Simulation summary

r2SCAN gives Cu₂SmGe₂ (I4/mmm, No. 139) a mass density of 8.22 g/cm3, an energy above the convex hull of competing phases of -84 meV per atom and a total DOS at the Fermi energy of 0.24 per eV per atom.
optB86b-vdW gives Y2InSn3 (Amm2) a mass density of 6.99 g/cm3, an energy above the convex hull of competing phases of 19 meV per atom and a total DOS at the Fermi energy of 0.50 per eV per atom.
r2SCAN gives Ce5Si3 (P63/mcm) a mass density of 5.96 g/cm3, an energy above the convex hull of competing phases of 25 meV per atom, a cohesive energy of the solid of 4.84 eV per atom and a total DOS at the Fermi energy of 1.33 per eV per atom. Measurements on Ce5Si3 (I4/mcm) find a density of 6.079 g/cm³ (X-ray).
r2SCAN gives Li3AlH6 (R-3) a mass density of 1.03 g/cm3, an energy above the convex hull of competing phases of -16 meV per atom and a cohesive energy of the solid of 2.57 eV per atom. When it is measured, the density is 1.02 g/cm³.